- MFM capacitor at V = 0 (film: Pca21 Hf$_{0.5}$Zr$_{0.5}$O$_{2}$ (001), both electrodes: Ti (0001)), 8 cation planes thick, ordered alloy, hcp Ti strained to fit the film, abrupt single-domain model, polarization counted from cubic fluorite, planes counted from the interface that the polarization points away from: r2SCAN+rVV10 (remark: not checked against measurements; the film became distorted at an interface) DOS at the Fermi level in cation layer 1 0.13 per eV per cation, DOS at the Fermi level in cation layer 2 0.010 per eV per cation, DOS at the Fermi level in cation layer 3 0.0012 per eV per cation, DOS at the Fermi level in cation layer 4 0.00021 per eV per cation, DOS at the Fermi level in cation layer 5 0.00073 per eV per cation, DOS at the Fermi level in cation layer 6 0.0078 per eV per cation
- diamond cubic Si, complex formed by the oxygen interstitial and the fluorine interstitial (O$_{\mathrm{i}}$–F$_{\mathrm{i}}$), net spin moment: 1 μB for charge 0, 0 μB for charge -1, metastable defect configuration for charge -1: DD-r2SCAN (remark: one charge is never the lowest (negative U); one charge would lose its carrier to a band; such values missed their lab check) vertical excitation energy from the defect level to the CBM, initial charge state -1 0.11 eV, vertical emission energy for radiative hole capture at charge state -1 1.04 eV
- low-cristobalite SiO$_{2}$(101) with 4.9 single silanol groups per square nanometre, reaction O-Mn(C5H5)* + HCOOH → O-Mn(O2CH)* + CpH (co-reactant's ligand exchange; following O-H* + MnCp2 → O-Mn(C5H5)* + CpH; the grafted Mn is bonded to one O and one OH of the surface), surface supercell of 1.63 nm²: RPBE//r2SCAN+rVV10 (remark: not checked against measurements; the reference surface isn't in its lowest form; the reference surface relaxed to a lower form; the surface rearranged as it relaxed) ΔE$_{ads}$ before reaction (negative if bound) -0.23 eV, reaction energy with both reactants and products at infinite separation -0.55 eV, E(separated products, best site found) − E(separated reactants) -0.62 eV, E(adsorbed products) − E(separated reactants), before desorption -0.56 eV, desorption energy E$_{des}$ (gaseous product) 0.00 eV
- F at the coincidence interface of Cu(111) with Ti(0001), one solute atom per 0.66 nm², matched at 4:3 surface cells, rotated by 30°, Ti strained by -0.6% and -0.6%: PBEsol (remark: not checked against measurements; an idealized interface, with no sites tried inside the Ti) segregation energy at the preferred site with respect to the substitutional position in bulk Cu (negative = exothermic) -2.59 eV